Calculated properties

Q: What does AM05 give for Mg2Cd3Se2S3 (Cm)?
A: The electron effective mass is 0.17 electron masses.

Q: What does HISS+SOC give for Ra₃CaO₄ (Cmmm, orthorhombic) (remark: doubtful)?
A: The hole mass (harmonic mean over directions) is 0.730 m_e.

Task: estimate the PBEsol result for Mg₃Hg₃Se₂S₄ (Cm, monoclinic).
Answer: transverse speed of sound in a polycrystal 1.700 km/s and elastic Debye temperature 195.0 K

Q: What does r2SCAN give for zinc-blende ZnS (F-43m) (+1.6% biaxial strain in the (110) plane, other dimensions held)?
A: The energy relative to the unstrained cell is 5.630 meV/atom and the mean in-plane stress, positive in tension is 2.784 GPa.

Q: What does MACE-MPA-0 (machine-learned potential) give for HfPt₃B (Pm-3m, cubic) (remark: without LO-TO splitting)?
A: The highest zone-center phonon is 503 cm⁻¹.

Task: estimate the PBEsol result for zinc-blende BeSe (external pressure of 5 GPa).
Answer: computed smallest direct gap 4.708 eV
Measurements on BeSe (zincblende, F-43m) at ambient pressure find a smallest direct gap of 5.5 eV (direct gap at zone centre).

Task: estimate the LDA result for Ir₂TiAl₄ (R-3m, rhombohedral).
Answer: density of states within about 0.2 eV of the Fermi level 0.352 states/eV per atom

Q: What does PBEsol give for Mg2ZnNi (P4/mmm)?
A: The volume is 15.2 Å³ per atom.